First-principles data

r2SCAN meta-GGA predicts that ZnAg3Ca [No. 107] has a density of states at the Fermi level of 0.39 per eV per atom.
r2SCAN meta-GGA gives Ga2FeNb6 [No. 189] a density of states at the Fermi level of 0.60 per eV per atom.
r2SCAN meta-GGA predicts that Ga3In2Zn [No. 8] has a density of states at the Fermi level of 0.31 per eV per atom.
r2SCAN meta-GGA gives Ni5Ga2Si [I4/mmm] a density of states at the Fermi level of 0.42 per eV per atom.
r2SCAN meta-GGA predicts that GaPdLa [No. 62] has a density of states at the Fermi level of 0.45 per eV per atom.
r2SCAN meta-GGA predicts that AgCoZr4 [No. 123] has a density of states at the Fermi level of 0.50 per eV per atom.
r²SCAN+rVV10 predicts that CuPdBa4 [No. 10] has a density of states at the Fermi level of 0.76 per eV per atom.
r2SCAN meta-GGA gives Ni2HfAs [No. 194] a density of states at the Fermi level of 0.68 per eV per atom.
r2SCAN meta-GGA predicts that Ag2MgBa [No. 166] has a density of states at the Fermi level of 0.52 per eV per atom.
r2SCAN meta-GGA gives AlGa2Rh2NiHf3 [No. 38] a density of states at the Fermi level of 0.53 per eV per atom.
r2SCAN meta-GGA predicts that ZrPd2Te4 [No. 63] has a density of states at the Fermi level of 0.27 per eV per atom.
r2SCAN meta-GGA gives NiMnAs [No. 216] a density of states at the Fermi level of 0.29 per eV per atom.
r²SCAN+rVV10 gives Nb3MoSe8 [Pm] a density of states at the Fermi level of 0.14 per eV per atom.
r2SCAN meta-GGA gives Ga2Au3Pd [No. 12] a density of states at the Fermi level of 0.26 per eV per atom.
r2SCAN meta-GGA gives Sc3Pd4In2 [P-3m1] a density of states at the Fermi level of 0.61 per eV per atom.
r2SCAN meta-GGA gives ZnNi6MgN2 [No. 225] a density of states at the Fermi level of 0.52 per eV per atom.
r2SCAN meta-GGA predicts that Co9WNb2 [No. 123] has a density of states at the Fermi level of 0.45 per eV per atom.
r2SCAN meta-GGA predicts that Pd6LaSb3 [No. 1] has a density of states at the Fermi level of 0.45 per eV per atom.
r2SCAN meta-GGA predicts that GaCu2Ni9 [No. 123] has a density of states at the Fermi level of 0.74 per eV per atom.
r2SCAN meta-GGA predicts that Ti2Ni4Ga3 [C2/m] has a density of states at the Fermi level of 0.60 per eV per atom.
r2SCAN meta-GGA predicts that Rh4HfMg3 [No. 123] has a density of states at the Fermi level of 0.36 per eV per atom.
r2SCAN meta-GGA predicts that AuPt2Mo [No. 123] has a density of states at the Fermi level of 0.64 per eV per atom.
r2SCAN meta-GGA predicts that SrPd2Si2 [Fddd] has a density of states at the Fermi level of 0.50 per eV per atom.
r²SCAN+U predicts that PdFeNa2O4 [No. 10] has a density of states at the Fermi level of 0.038 per eV per atom.